Calculated properties

Formula, Symmetry, Functional, Remark, Enthalpy of formation [eV atom⁻¹], measured
Cd2YCP, "P4mm, tetragonal", DFT (PBEsol), -, 0.01, -
CrRuPt2Cd2, R3m, PET-OMat-S (machine-learned potential), -, 0.35, -
WRu3O8, "P2/m, monoclinic", optB86b-vdW, doubtful: it includes the strain energy of another functional's geometry, -1.46, -
ZrTaSiGe, Pmm2, PET-OMAD-S (machine-learned potential), -, -0.42, -
Mg4TiSiO8, "P3m1, trigonal", SevenNet-l3i5 (machine-learned potential), -, -2.77, -
CsCrI3, "P6_3/mmc, hexagonal", DFT (PBE), doubtful: it includes the strain energy of another functional's geometry, -1.00, -
PtNiCu2, C2/m, DFT (PBE), doubtful: it includes the strain energy of another functional's geometry, -0.07, -
HfVO4, "P-4m2, tetragonal", WC, doubtful: it includes the strain energy of another functional's geometry, -2.94, -
K6CdTe4, "P6_3mc, hexagonal", r²SCAN+D3(BJ), doubtful: it includes the strain energy of another functional's geometry, -1.16, -
NaReO4, "I4_1/amd, tetragonal", DFT-LDA, doubtful: it includes the strain energy of another functional's geometry, -2.05, NaReO4 (I41/a): formation enthalpy -249.4 kcal/mol (298 K)
ZrSiC2, "P3m1, trigonal", DFT (PBE), -, -0.09, -
NbSiC2, "P3m1, trigonal", r2SCAN meta-GGA, doubtful: it includes the strain energy of another functional's geometry, -0.07, -